[r2SCAN+rVV10] BN [P63/mmc, hexagonal], layered hexagonal structure, (10-10)[-12-10] shear, other stresses relaxed (remark: past the first instability in r2SCAN+rVV10): separation of the boron–nitrogen neighbours most extended by the load when sheared to 3.5% strain = 1.457 angstrom, separation of the boron–nitrogen neighbours most extended by the load when sheared to 7% strain = 1.471 angstrom, separation of the boron–nitrogen neighbours most extended by the load when sheared to 10.5% strain = 1.486 angstrom, separation of the boron–nitrogen neighbours most extended by the load when sheared to 14% strain = 1.502 angstrom, separation of the boron–nitrogen neighbours most extended by the load when sheared to 17.5% strain = 1.519 angstrom, separation of the boron–nitrogen neighbours most extended by the load when sheared to 21% strain = 1.537 angstrom